Calculated properties

C2/c Y2MoO6(100) on I-4 Cu2ZnSnS4(100) | r²SCAN+rVV10 with HSE06 band edges | valence offset (film less substrate): -1.64 eV | conduction offset (film less substrate): 0.359 eV
P63mc InN(11-20) on Pm-3m BaSnO3(100) | r²SCAN+rVV10 with HSE06 band edges | valence offset (film less substrate): 2.07 eV | conduction offset (film less substrate): 0.167 eV
monolayer InSe stacked on monolayer Cu2WS4 | r²SCAN+rVV10 with HSE06 band edges (remark: this method failed a lab check: barrier for holes) | hole barrier from the lower sheet into the upper: 0.124 eV
HgI2(001) (P4_2/nmc) on top of Si(100) (Fd-3m) | r²SCAN+rVV10 | shortest distance across: 2.44 Å | interface dipole: 0.176 eV
Lu2O3(110) (Ia-3) on top of InGaP2(112) (P-4m2) [zincblende (110)] | r²SCAN+rVV10 | work of separation: 0.797 J/m² | shortest distance across: 1.92 Å | interface dipole: -1.75 eV
LaSe(100) (Fm-3m) on top of Cr(100) (Im-3m) | r²SCAN+rVV10 | work of separation: 1.20 J/m² | shortest distance across: 3.01 Å
In0.5Ga0.5P/In0.5Al0.375Ga0.125P on GaAs(001) | HSE06 + SOC | electron barrier from the first layer into the second: 0.0650 eV | hole barrier from the first layer into the second: 0.195 eV | calculated first layer's gap: 1.94 eV | calculated second layer's gap: 2.20 eV
CsCuO(110) (Cmcm) on top of WSe2(0001) (P6_3/mmc) | r²SCAN+rVV10 | work of separation: 0.253 J/m² | shortest distance across: 3.70 Å | interface dipole: -1.95 eV
GaAs(110) (F-43m) on top of SrCN2(01-12) (R-3m), lattice match 2 | r²SCAN+rVV10 | work of separation: 0.562 J/m² | shortest distance across: 2.01 Å | interface dipole: 1.99 eV
P42/mnm MnF2(100) on Amm2 BaTiO3(010) | r²SCAN+rVV10 with HSE06 band edges | valence offset (film less substrate): 0.314 eV | conduction offset (film less substrate): 1.62 eV
I4/mcm CuAl2(110) on C2/c Y2SiO5(11-1) | r²SCAN+rVV10 (remark: this method failed a lab check: work of separation) | work of separation: 1.34 J/m²
Ga7Te10(01-12) (R32) on top of Sc2S3(001) (Fddd) | r²SCAN+rVV10 | work of separation: 0.547 J/m² | shortest distance across: 2.28 Å | interface dipole: 0.382 eV
Sn(110) (I4_1/amd) on top of TiSi2(001) (Fddd) | r²SCAN+rVV10 | work of separation: 1.65 J/m² | shortest distance across: 2.66 Å | contact potential: 0.873 eV
Fm-3m K2SiF6(111) on P63/mmc InGaO3(0001) | r²SCAN+rVV10 with HSE06 band edges | valence offset (film less substrate): -2.01 eV | conduction offset (film less substrate): 4.90 eV
R-3m SrCN2(01-12) on C2/m Ga2O3(100) | r²SCAN+rVV10 with HSE06 band edges | valence offset (film less substrate): 1.35 eV | conduction offset (film less substrate): 1.59 eV
MoS2(0001) (P6_3/mmc)/PdF4(110) (Fdd2) interface, lattice match 2 | r²SCAN+rVV10 with HSE06 band edges | valence offset (film less substrate): 1.69 eV | conduction offset (film less substrate): 0.185 eV
monolayer PdSe2 stacked on monolayer MoTeS | r²SCAN+rVV10 with HSE06 band edges | electron barrier from the lower sheet into the upper: 0.963 eV
P63/mmc Ti(10-10) on Pbcn CaB2O4(001), fit 3 | r²SCAN+rVV10 (remark: this method failed a lab check: work of separation) | work of separation: 1.28 J/m²
CaAgAs(10-10) (P-62m)/Al2O3(0001) (R-3c) interface | r²SCAN+rVV10 with HSE06 band edges | valence offset (film less substrate): 5.22 eV
RbLuO2(10-14) (R-3m) on top of Cu2O(110) (Pn-3m), lattice match 2 | r²SCAN+rVV10 | work of separation: 1.32 J/m² | shortest distance across: 1.83 Å | interface dipole: -2.26 eV
P63/mmc Mg(0001) on Fm-3m LiF(100) | r²SCAN+rVV10 with HSE06 band edges (remark: this method failed a lab check: a barrier's change between two metals on one substrate) | electron barrier: 5.73 eV | hole barrier: 6.12 eV
CsPbBr3(100) (Pm-3m)/AgAlO2(10-10) (P6_3/mmc) interface | r²SCAN+rVV10 with HSE06 band edges | valence offset (film less substrate): 1.30 eV | conduction offset (film less substrate): -0.552 eV
cubic ordered CdTe0.25S0.75 (P-43m) | HSE06 with spin-orbit coupling where it matters, averaged at 300 K, over all directions | mean hole mass in HSE06: 0.81 mₑ
P63/m Nb3Te4(10-10) on P6/mmm TaB2(10-12) | r²SCAN+rVV10 | work of separation: 1.98 J/m² | shortest distance across: 2.42 Å | contact potential: 0.284 eV